Computed values

Q: What does PBEsol give for K substituting for Cs in CsTcCl6 (R-3m) (1 in 4) (remark: doubtful: the average over energy may be far from the value at the Fermi level itself, and can even change the other way)?
A: The density of states within about 0.4 eV of the Fermi level is 0.857 states/eV per atom.

Q: What does BEEF-vdW give for Mg2Rh2Si (P4/mbm)?
A: The density of states within about 0.4 eV of the Fermi level is 0.398 states/eV per atom.

Q: What does PBEsol give for the neutral point defect V_U in URh2Si2 (Fmmm) (30-atom simulation cell)?
A: The density of states within about 0.4 eV of the Fermi level is 1.405 states/eV per atom, the spin polarisation near the Fermi level is 5.55 %, the net spin moment of the cell is 2.176 μB and the largest spin moment on one atom is 1.763 μB.

Q: What does PBEsol give for the neutral point defect V_La (20-fold site) in La3Pt7Ag2 (C2/m) (36-atom simulation cell)?
A: The density of states within about 0.4 eV of the Fermi level is 0.561 states/eV per atom.

Q: What does r2SCAN give for the neutral point defect Rh_La in CaLaRh2 (P4/mmm) (32-atom simulation cell)?
A: The density of states within about 0.4 eV of the Fermi level is 0.547 states/eV per atom.

Q: What does SCAN+rVV10 give for a neutral Sc-on-Al antisite in Sc2IrAl (P4/mmm) (32-atom cell)?
A: The density of states within about 0.4 eV of the Fermi level is 0.584 states/eV per atom.

Q: What does rVV10 give for the point defect Mo_Ta in HfTaSe (P4/nmm) (1/8 substitution)?
A: The density of states within about 0.4 eV of the Fermi level is 0.559 states/eV per atom.

Q: What does r²SCAN+rVV10 give for the neutral point defect Fe_Nb in TiNbFe4 (F-43m) (24-atom simulation cell) (remark: doubtful)?
A: The density of states within about 0.4 eV of the Fermi level is 0.778 states/eV per atom, the spin polarisation near the Fermi level is -3.94 %, the net spin moment of the cell is 33.7 μB and the largest spin moment on one atom is 3.196 μB.

Task: estimate the PBEsol result for Pd12Au3Sb (P4/mmm).
Answer: density of states within about 0.4 eV of the Fermi level 1.084 states/eV per atom

Task: estimate the HSE06 result for a neutral H interstitial in Ba2In7Al (P-4m2) (40-atom cell).
Answer: density of states within about 0.4 eV of the Fermi level 0.227 states/eV per atom

Task: estimate the HSEsol result for a neutral La-on-Pd antisite (8-fold site) in La2Pd3Zn4Al (P-4m2) (30-atom cell).
Answer: density of states within about 0.4 eV of the Fermi level 0.475 states/eV per atom

Q: What does LDA give for NbRhPtCu (I-4m2)?
A: The density of states within about 0.4 eV of the Fermi level is 0.442 states/eV per atom.

Task: estimate the vdW-DF2 result for the point defect Pt_Pd (site 1 of 2) in RhPd3 (I4/mmm) (1/24 substitution).
Answer: density of states within about 0.4 eV of the Fermi level 1.698 states/eV per atom, net spin moment of the cell 0.008 μB and largest spin moment on one atom 0.001 μB

Q: What does r²SCAN+SOC give for the point defect Hf_Sc in Y4ScAs5 (I4/m) (1/4 substitution)?
A: The density of states within about 0.4 eV of the Fermi level is 0.112 states/eV per atom.

Q: What does r2SCAN give for the point defect Pt_Pd in MgPd2Cu (P4/mmm) (1/16 substitution)?
A: The density of states within about 0.4 eV of the Fermi level is 0.245 states/eV per atom.

Task: estimate the r²SCAN-L result for the point defect Si_Ge in V6GeSb (Pm-3) (1/4 substitution).
Answer: density of states within about 0.4 eV of the Fermi level 1.132 states/eV per atom

Task: estimate the HSE06 result for a neutral W-on-Ti antisite in TiW2Mo4Al (R-3m) (32-atom cell).
Answer: density of states within about 0.4 eV of the Fermi level 0.615 states/eV per atom

Q: What does PBEsol give for the point defect Br_Se in Pd8Zn2Se (P4/mmm) (1/4 substitution)?
A: The density of states within about 0.4 eV of the Fermi level is 0.663 states/eV per atom.

Q: What does HSE06 give for the point defect N_O in corundum-type V2O3 (R-3c) (1/24 substitution)?
A: The density of states within about 0.4 eV of the Fermi level is 0.011 states/eV per atom, the net spin moment of the cell is 31 μB and the largest spin moment on one atom is 1.661 μB.

Task: estimate the WC result for SrCu2Sn2 (P-1).
Answer: density of states within about 0.4 eV of the Fermi level 0.385 states/eV per atom

Task: estimate the HSE06 result for Y7ScSi8 (C2/m) (pair in the close arrangement).
Answer: density of states within about 0.4 eV of the Fermi level 0.409 states/eV per atom

Q: What does TM give for MgLa2Ni3Sb4 (P-4m2)?
A: The density of states within about 0.4 eV of the Fermi level is 0.379 states/eV per atom.

Task: estimate the PBEsol result for the point defect Hf_Ta in TaIrSi (Pnma) (12.5% Hf substitution).
Answer: density of states within about 0.4 eV of the Fermi level 0.351 states/eV per atom

Task: estimate the HSE12s result for ScZr4Se8 (R-3m).
Answer: density of states within about 0.4 eV of the Fermi level 0.346 states/eV per atom